Computed values

3C-SiC crystal (F-43m) with 1.8×10²¹ nitrogen atoms per cubic centimeter incorporated on 3.7% of its silicon sites, ordered neutral dopants, r2SCAN lattice parameters of the pristine host, site symmetry 3m, spin-orbit coupling neglected; LAK on r²SCAN geometries (remark: not checked against measurements); magnetic moment per dopant: 1 μB; magnetic moment on N: 0.23 μB; magnetic moment on N's neighbors: 0.29 μB
Ta [P4_2/mnm, #136], Si at an interstitial site (Si_i); PBEsol on r²SCAN geometries (remark: not checked against measurements); solution energy (against bulk Si): 1.01 eV